Computed values

trigonal ZrSe$_2$ in P$\bar{3}$m1, No. 164, uniaxial [1$\bar{1}$00] strain of -2% by PBE+D3(BJ) => a-axis length 3.681 Å, c-axis lattice parameter 6.031 Å, ρ$_{calc}$ 5.776 g cm⁻³, mean NN distance 2.668 Å, minimum first-shell distance around Se 2.668 Å, longest Se–neighbour distance in the first coordination sphere 2.681 Å; vs lab value: unstrained ZrSe2 (CdI2 type, P-3m1): a = 3.773 Å; unstrained ZrSe2 (P-3m1): density = 5.47 g/cm³